First-principles data

[DFT (r2SCAN)] orthorhombic RuDy2B6 in #55: average volume per atom = 11 A^3/atom
[r²SCAN+rVV10] monoclinic PaCuTlTe4 in #11: average volume per atom = 30 A^3/atom
[DFT (r2SCAN)] triclinic InZr3N in #2: average volume per atom = 19 A^3/atom
[DFT (r2SCAN)] orthorhombic Ga2Zn9Mg3 in #71: average volume per atom = 16 A^3/atom